{"compound": "COOH adsorbed on Ir(111) precovered with 1.9 hfac per nm²", "system": "1.61 nm² cell, hfac: hexafluoroacetylacetonate", "method": "rev-vdW-DF2", "shortest bond from adsorbate O to surface Ir [Å]": 2.13, "shortest bond from adsorbate C to surface Ir [Å]": 2.01, "longest O-C bond length within the adsorbate [Å]": 1.31, "O-H bond length within the adsorbate [Å]": 1.01}